Task: estimate the DFT (LDA) result for ordered HfSTe₀.₅Se₀.₅ in Imm2, orthorhombic.
Answer: density of states within about 0.4 eV of the Fermi level 0.140 states/eV per atom

Task: estimate the DFT-PBEsol result for the Hf-Co-Ni compound Hf₃Co₇Ni₂ in C2/m, monoclinic.
Answer: density of states within about 0.4 eV of the Fermi level 1.215 states/eV per atom, spin polarisation near the Fermi level -27.65 % and largest spin moment on one atom 0.880 μB

Task: estimate the DFT (r2SCAN) result for Pb substituting for Ge (site 3 of 3) in Sr4SiGe3 in Pmm2 (1 in 12).
Answer: density of states within about 0.4 eV of the Fermi level 0.356 states/eV per atom

Q: What does SG4 give for ordered CaZn₂In₀.₅Ga₁.₅ in P4̄m2, tetragonal?
A: The density of states within about 0.4 eV of the Fermi level is 0.332 states/eV per atom.

Q: What does DFT (LDA) give for silver substituting for copper in Ba-Cu-Bi compound BaCuBi in P6̄m2, hexagonal (1 of 8 replaced)?
A: The density of states within about 0.4 eV of the Fermi level is 0.362 states/eV per atom.

Q: What does DFT-PBEsol give for a neutral missing selenium atom (site 2 of 3) in CoCr₂SSe₃ in P1, triclinic (28-atom host supercell) (remark: doubtful)?
A: The density of states within about 0.4 eV of the Fermi level is 0.796 states/eV per atom, the net spin moment of the cell is 0.018 μB and the largest spin moment on one atom is 1.817 μB.

Task: estimate the r2SCAN+SOC result for neutral rhodium on the vanadium site in V-Rh-Pt compound VRh₂Pt in Ama2, orthorhombic (32-atom host supercell).
Answer: density of states within about 0.4 eV of the Fermi level 0.942 states/eV per atom

Task: estimate the HISS result for Sn substituting for Ga in Y2GaSi2 in P4/mbm (1 in 6).
Answer: density of states within about 0.4 eV of the Fermi level 0.294 states/eV per atom

Task: estimate the DFT-PBEsol result for MnPd14Ga in P4/mmm.
Answer: density of states within about 0.4 eV of the Fermi level 1.208 states/eV per atom, spin polarisation near the Fermi level 3.84 % and largest spin moment on one atom 3.908 μB

Task: estimate the BEEF-vdW result for a neutral missing sulfur atom (site 1 of 4) in NbMoS₂Se₂ in Pm, monoclinic (24-atom host supercell).
Answer: density of states within about 0.4 eV of the Fermi level 0.512 states/eV per atom

Task: estimate the DFT-PBEsol result for the Nb-Ni compound NbNi in P4/nmm, tetragonal.
Answer: density of states within about 0.4 eV of the Fermi level 0.722 states/eV per atom

Q: What does DFT (r2SCAN) give for Br substituting for Se in ScSe in P-6m2 (1 in 18)?
A: The density of states within about 0.4 eV of the Fermi level is 0.996 states/eV per atom.

Q: What does DFT-PBEsol give for a sheet of MoVS3Se?
A: The density of states within about 0.4 eV of the Fermi level is 0.579 states/eV per atom.

Q: What does OFR2 give for a neutral nickel interstitial in Ir₃PtNi₄Si₈ (iridium platinum nickel silicide) in Pm, monoclinic (32-atom host supercell)?
A: The density of states within about 0.4 eV of the Fermi level is 0.251 states/eV per atom.

Task: estimate the DFT-PBEsol result for NbNi2 in I4/mmm.
Answer: density of states within about 0.4 eV of the Fermi level 0.617 states/eV per atom

Q: What does DFT-PBEsol give for Mn₄FeRu₃Ni₄Ga₄ in P4̄3m, cubic?
A: The density of states within about 0.4 eV of the Fermi level is 0.698 states/eV per atom, the spin polarisation near the Fermi level is 48.54 %, the largest spin moment on one atom is 3.004 μB, the magnetocrystalline anisotropy (positive for an easy axis) is 0.000 meV/atom, the magnetocrystalline anisotropy per volume (positive for an easy axis) is 0.000 MJ/m³ and the orbital moment of the most magnetic element is 0.027 μB.